## the reaction NH2* → NH* + H* on Si-terminated tetragonal WSi2(112)
rev-vdW-DF2 results
remark: the surface itself rearranges
N-H bond length in the transition state (breaking bond): 1.54 Å
rigid-slab imaginary frequency at the first-order saddle point, given as a positive number: 1226 cm⁻¹
total net Bader charge of the adsorbed species in the TS geometry: -1.20 e
zero-point energy correction to the forward activation energy: -0.17 eV

## H-covered Ge(001)-2×1, reaction Si (second layer) + Ge (top layer) → Si (top layer) + Ge (second layer) (direct exchange between the top two layers; the two bonded atoms swap places directly, with no adatom or vacancy to help), 2.56 nm² cell
transition-state theory on RPBE//r²SCAN+rVV10 results
remark: not checked against measurements
log k (base 10, s⁻¹), 300 °C: -8.0
log k (base 10, s⁻¹), 400 °C: -4.7
log k (base 10, s⁻¹), 500 °C: -2.2

## monoclinic HfO2, B_i, net spin 1 μB at charge -2 and 0 μB at charge -3, in a metastable form at charge -3
DD-r²SCAN results
remark: one charge is never the lowest (negative U); such values missed their lab check
vertical luminescence energy for conduction-band electron capture, initial defect charge -2: 0.18 eV
vertical photoionisation energy for electron release from charge state -3: 2.26 eV

## In-Zn-O in the amorphous phase (In:Zn at. ratio 1:2), H atom (neighbours Zn at 1.71 Å (which has 4 O), Zn at 1.85 Å (3 O), In at 1.96 Å (4 O); nearest O at 2.42 and 2.52 Å) at an O vacancy holding two H (charge +1; as two H on metals; the missing O was bonded to 1 In and 3 Zn; nearest metals Zn at 1.7 Å, In at 1.9 Å, Zn at 2.2 Å, Zn at 2.7 Å and In at 3.2 Å)
HSE06 on r²SCAN geometries results
remark: a learned potential made the glass; this form is never the stable one in HSE06
Ns↑ − Ns↓ in the atom's PAW sphere: 0.113 electrons

## amorphous 3:1:2 indium-gallium-zinc oxide, Ga atom (bonded to 5 O; to 4 O without the defect; 3.38 Å from the defect) at interstitial H (charge -1; as H on metal; nearest metals Zn at 1.7 Å, In at 1.9 Å, Ga at 2.4 Å, Zn at 3.2 Å and In at 3.3 Å)
r²SCAN results
remark: not checked against measurements; a learned potential made the glass; usually not the lowest form at this charge; without the cell's charged background, about 0.2 eV higher per unit of positive charge; with the core hole its sign may differ
initial-state ΔBE(Ga 1s) vs. the Ga mean in the defect-free film: -0.15 eV
initial-state chemical shift of the Ga 1s XPS binding energy from the same atom's defect-free value: -0.08 eV

## aqueous cleavage of the Si-O bond of Si(C3H7)(OH)2-OSiH3 (a cluster model of a low-k film or a silane's monolayer) by acid hydrolysis with H3O⁺, 3 further explicit waters, etchant at 1 mol/L, associative path
LC-ωPBE-D3(BJ)/SMD//B3LYP-D4 results
remark: this method missed its lab check; probably too high, as the hydronium must stay beside the bond
largest free energy barrier at 25 °C measured from the reactants or any preceding minimum: 91.1 kJ/mol
log10 of the reaction rate per bond in 1/s from the Eyring equation at 25 °C with 1 M etchant: -3.2

## amorphous In-Ga-Zn oxide (In:Ga:Zn = 10:1:1), In atom (bonded to 5 O; 2.57 Å from the defect) at interstitial H (charge -1; as a hydroxyl; nearest metals In at 2.4 Å, In at 2.5 Å, In at 2.6 Å, In at 2.7 Å and In at 2.9 Å)
HSE06 on r²SCAN geometries results
remark: such values missed their lab check, which had only other elements; a learned potential made the glass; the structure isn't a minimum in HSE06; it may ionize in a larger cell; metals trap two of the electrons, and in HSE06 such forms are almost never as stable as charge +1; includes a lasting rearrangement of the glass
quadrupole coupling constant C_Q of ¹¹⁵In: 243 MHz

## isolated neutral Mn–Rh diatomic system, lowest electronic state found, spin-unrestricted
scalar-relativistic MP2 results
remark: unlike r2SCAN's
net number of unpaired electrons at 1 Å: 4
net number of unpaired electrons at 1.4 Å: 0.00
net number of unpaired electrons at 2 Å: 6